RPBE run on Si substituting for Ti at the coincidence interface of C54 TiSi2(001) with Ti-terminated TiN(111), one antisite atom per 1.38 nm², matched at 7:19 surface cells, rotated by 4.2°, TiN strained by -3.1% and -3.6%, with a the shortest axis and c the longest (remark: the same calculation in r2SCAN missed its lab check; an idealized interface, with no sites tried inside the TiN; the host has moments that may be an artifact; the interface was relaxed in a higher electronic state; the conductor would break within itself first) finished: Rice-Wang change in the work of separation per antisite atom (negative if embrittling) (antisite atom on the TiSi2 fracture surface) = -0.50 eV
RPBE run on C11b WSi2 with Si substituted on W sites at the (112)[1-10] symmetric tilt grain boundary, Γ = 1/0.82 nm⁻² (antisite atoms) (remark: not checked against measurements) finished: Rice-Wang change in the work of separation per antisite atom (negative if embrittling) (antisite atom at its most stable site on either fracture surface) = -1.39 eV
RPBE run on nickel substituted for silicon at the (110) twin boundary in MnP-structured NiSi, Γ = 1/0.68 nm⁻² (antisite atoms) (remark: not checked against measurements; the fracture surfaces are metastable) finished: Rice-Wang change in the work of separation per antisite atom (negative if embrittling) (antisite atom at its most stable site on either fracture surface) = 0.26 eV
DFT-PBEsol run on Si on the Co site at the Σ11 (113)[1-10] symmetric tilt grain boundary in fluorite CoSi2, Γ = 1/0.94 nm⁻² (antisite atoms) (remark: not checked against measurements; the fracture surfaces are metastable) finished: Rice-Wang change in the work of separation per antisite atom (negative if embrittling) (antisite atom left where the cleavage finds it) = -1.04 eV
DFT-PBEsol run on Al at a Ni site of the [1-10] Σ9 (221) symmetric tilt grain boundary in NiAl with the CsCl structure, Γ = 1/0.74 nm⁻² (antisite atoms) (remark: not checked against measurements; the cut leaves faces that lie above the crystal's plain ones) finished: Rice-Wang change in the work of separation per antisite atom (negative if embrittling) (antisite atom at its most stable site on either fracture surface) = -0.98 eV
RPBE run on Si-site Ti at the (131) twin boundary in the C54 phase of TiSi2, one antisite atom per 0.73 nm², with a the shortest axis and c the longest (remark: not checked against measurements) finished: Rice-Wang change in the work of separation per antisite atom (negative if embrittling) (antisite atom left where the cleavage finds it) = 0.06 eV
DFT (r2SCAN) run on Ru substituting for Al at the Σ3 (112)[1-10] symmetric tilt grain boundary in RuAl with the CsCl structure, Γ = 1/0.87 nm⁻² (antisite atoms) (remark: not checked against measurements; the host has moments that may be an artifact) finished: Rice-Wang change in the work of separation per antisite atom (negative if embrittling) (antisite atom left where the cleavage finds it) = 0.91 eV, change in the work of separation per area (antisite atom left where the cleavage finds it) = 0.17 J/m², free-surface segregation energy from a substitutional site in bulk RuAl (negative if bound) (antisite atom left where the cleavage finds it) = -0.08 eV
DFT (r2SCAN) run on W substituting for Si at the coincidence interface of tetragonal WSi2(110) with Si-terminated 3C-SiC(111), single antisite per 0.71 nm², domain-matched 4:9 in surface cells, rotated 0.2°, residual strain of -1.7% and -2.5% in the SiC (remark: this method missed its lab check; an idealized interface, with no sites tried inside the SiC; includes a transfer of charge that parted faces wouldn't have) finished: Rice-Wang change in the work of separation per antisite atom (negative if embrittling) (antisite atom on the SiC fracture surface) = 2.94 eV, change in the work of separation per area (antisite atom on the SiC fracture surface) = 0.66 J/m²
DFT-PBEsol run on Co substituting for Si at the coincidence interface of B20 CoSi(001) with Ru(0001), interfacial area of 0.96 nm² per antisite, 5:15 surface-cell matching, rotated 11.6°, strains of 2.5% and -1.4% applied to Ru (remark: the same calculation in r2SCAN missed its lab check; an idealized interface, with no sites tried inside the Ru; the interface was relaxed in a higher electronic state; the conductor would break within itself first) finished: Rice-Wang change in the work of separation per antisite atom (negative if embrittling) (antisite atom on the Ru fracture surface) = 2.20 eV
DFT (r2SCAN) run on W substituting for Si at the tetragonal WSi2(110)/Ti-terminated TiN(111) coincidence interface, single antisite per 0.71 nm², domain-matched 4:9 in surface cells, rotated 0.2°, residual strain of 1.2% and 0.4% in the TiN (remark: this method missed its lab check; an idealized interface, with no sites tried inside the TiN; the conductor would break within itself first) finished: Rice-Wang change in the work of separation per antisite atom (negative if embrittling) (antisite atom on the WSi2 fracture surface) = -0.97 eV, change in the work of separation per area (antisite atom on the WSi2 fracture surface) = -0.22 J/m²
DFT (r2SCAN) run on Mo substituting for Si at the coincidence interface of tetragonal MoSi2(110) with β-Si3N4(0001), single antisite per 0.53 nm², domain-matched 3:1 in surface cells, rotated 29.9°, residual strain of 3.1% and 2.8% in the Si3N4 (remark: this method missed its lab check; an idealized interface, with no sites tried inside the Si3N4; the fracture surfaces are metastable; includes a transfer of charge that parted faces wouldn't have) finished: Rice-Wang change in the work of separation per antisite atom (negative if embrittling) (antisite atom on the Si3N4 fracture surface) = 2.10 eV, change in the work of separation per area (antisite atom on the Si3N4 fracture surface) = 0.63 J/m²
RPBE run on substitutional Ru on the Al site at the RuAl(110)/Ti(0001) coincidence interface, interfacial area of 1.26 nm² per antisite, 10:18 surface-cell matching, rotated 5.3°, strains of -2.2% and -4.2% applied to Ti (remark: the same calculation in r2SCAN missed its lab check; an idealized interface, with no sites tried inside the Ti; a lower structure may exist; a lower, rearranged form isn't counted; the conductor would break within itself first) finished: Rice-Wang change in the work of separation per antisite atom (negative if embrittling) (antisite atom on the Ti fracture surface) = 1.28 eV
DFT (r2SCAN) run on Ti substituting for Si at the coincidence interface of C54 TiSi2(001) with Si-terminated 3C-SiC(111), one antisite atom per 0.59 nm², matched at 3:7 surface cells, rotated by 10.7°, SiC strained by 1.6% and 1%, with a the shortest axis and c the longest (remark: this method missed its lab check; an idealized interface, with no sites tried inside the SiC) finished: Rice-Wang change in the work of separation per antisite atom (negative if embrittling) (antisite atom on the TiSi2 fracture surface) = 0.46 eV, change in the work of separation per area (antisite atom on the TiSi2 fracture surface) = 0.12 J/m²
RPBE run on scandium substituted for aluminum at the symmetrical Σ11 (113)[1-10] tilt boundary in Al3Sc with the L1_2 structure, Γ = 1/1.11 nm⁻² (antisite atoms) (remark: not checked against measurements) finished: Rice-Wang change in the work of separation per antisite atom (negative if embrittling) (antisite atom at its most stable site on either fracture surface) = -0.34 eV
DFT-PBEsol run on Si substituting for Ti at the coincidence interface of C54 TiSi2(001) with Ta-terminated WC-type TaN(0001), one antisite atom per 1.38 nm², matched at 7:19 surface cells, rotated by 4.2°, TaN strained by -1.2% and -1.8%, with a the shortest axis and c the longest (remark: the same calculation in r2SCAN missed its lab check; an idealized interface, with no sites tried inside the TaN; the conductor would break within itself first) finished: Rice-Wang change in the work of separation per antisite atom (negative if embrittling) (antisite atom on the TiSi2 fracture surface) = -0.08 eV
DFT (r2SCAN) run on Co substituting for Si at the coincidence interface between O-terminated α-quartz SiO2(0001) and B20 CoSi(001), single antisite per 1.54 nm², domain-matched 8:7 in surface cells, rotated 0°, residual strain of 2.9% and 1.8% in the SiO2 (remark: this method missed its lab check; an idealized interface, with no sites tried inside the SiO2; the partner has distorted; the host has moments that may be an artifact; the interface was relaxed in a higher electronic state; the conductor would break within itself first; the fracture surfaces are metastable; the bare oxygen-rich face may have a lower form) finished: Rice-Wang change in the work of separation per antisite atom (negative if embrittling) (antisite atom on the CoSi fracture surface) = -0.32 eV, change in the work of separation per area (antisite atom on the CoSi fracture surface) = -0.03 J/m²
DFT (r2SCAN) run on Mo substituting for Si at the coincidence interface of tetragonal MoSi2(110) with TiN(001), one antisite atom per 1.06 nm², matched at 6:12 surface cells, rotated by 1.7°, TiN strained by 2.7% and -3.8% (remark: this method missed its lab check; an idealized interface, with no sites tried inside the TiN) finished: Rice-Wang change in the work of separation per antisite atom (negative if embrittling) (antisite atom on the TiN fracture surface) = 5.74 eV, change in the work of separation per area (antisite atom on the TiN fracture surface) = 0.87 J/m²
DFT-PBEsol run on Cu substituting for Al at the metastable form of the coincidence interface of Al-terminated θ-CuAl2(001) with N-terminated WC-type TaN(0001), one antisite atom per 1.08 nm², matched at 3:15 surface cells, rotated by 15°, TaN strained by 0.1% and -3.7% (remark: the same calculation in r2SCAN missed its lab check; an idealized interface, with no sites tried inside the TaN; the clean interface may be only metastable; a lower structure may exist; the fracture surfaces are metastable; a lower, rearranged form isn't counted; the conductor would break within itself first) finished: Rice-Wang change in the work of separation per antisite atom (negative if embrittling) (antisite atom on the CuAl2 fracture surface) = 0.15 eV
DFT (r2SCAN) run on Co substituting for Si at the coincidence interface of B20 CoSi(001) with Ti-terminated TiN(111), one antisite atom per 1.15 nm², matched at 6:15 surface cells, rotated by 0°, TiN strained by 1.5% and -2.4% (remark: this method missed its lab check; an idealized interface, with no sites tried inside the TiN; the host has moments that may be an artifact; the interface was relaxed in a higher electronic state; the conductor would break within itself first) finished: Rice-Wang change in the work of separation per antisite atom (negative if embrittling) (antisite atom on the CoSi fracture surface) = 0.51 eV, change in the work of separation per area (antisite atom on the CoSi fracture surface) = 0.07 J/m²
RPBE run on Ni substituting for Si at the Σ3 (111)[1-10] symmetric tilt grain boundary in fluorite NiSi2, one antisite atom per 0.88 nm² (remark: not checked against measurements) finished: Rice-Wang change in the work of separation per antisite atom (negative if embrittling) (antisite atom at its most stable site on either fracture surface) = -0.93 eV
DFT-PBEsol run on Ti substituting for Si at the coincidence interface of C54 TiSi2(001) with Ru(0001), one antisite atom per 0.79 nm², matched at 1:3 surface cells, rotated by 29.9°, Ru strained by 2% and 1.4%, with a the shortest axis and c the longest (remark: the same calculation in r2SCAN missed its lab check; an idealized interface, with no sites tried inside the Ru; the conductor would break within itself first) finished: Rice-Wang change in the work of separation per antisite atom (negative if embrittling) (antisite atom on the TiSi2 fracture surface) = -0.71 eV
DFT (r2SCAN) run on Si substitutional for Mo at the C11b MoSi2 (211) twin boundary, Γ = 1/0.85 nm⁻² (antisite atoms) (remark: not checked against measurements) finished: Rice-Wang change in the work of separation per antisite atom (negative if embrittling) (antisite atom at its most stable site on either fracture surface) = -2.31 eV, change in the work of separation per area (antisite atom at its most stable site on either fracture surface) = -0.43 J/m², free-surface segregation energy from a substitutional site in bulk MoSi2 (negative if bound) (antisite atom at its most stable site on either fracture surface) = -4.96 eV
RPBE run on Si substituting for Mo at the coincidence interface of tetragonal MoSi2(110) with Ta-terminated WC-type TaN(0001), single antisite per 0.71 nm², domain-matched 4:9 in surface cells, rotated 0.1°, residual strain of 2.8% and 2.5% in the TaN (remark: the same calculation in r2SCAN missed its lab check; an idealized interface, with no sites tried inside the TaN; the conductor would break within itself first) finished: Rice-Wang change in the work of separation per antisite atom (negative if embrittling) (antisite atom on the TaN fracture surface) = -0.99 eV
DFT (r2SCAN) run on Al substituting for Ru at the coincidence interface of RuAl(110) with Ti-terminated TiN(111), one antisite atom per 1.64 nm², matched at 13:21 surface cells, rotated by 11.3°, TiN strained by 1.7% and -1.2% (remark: this method missed its lab check; an idealized interface, with no sites tried inside the TiN; the conductor would break within itself first) finished: Rice-Wang change in the work of separation per antisite atom (negative if embrittling) (antisite atom on the RuAl fracture surface) = -1.02 eV, change in the work of separation per area (antisite atom on the RuAl fracture surface) = -0.10 J/m²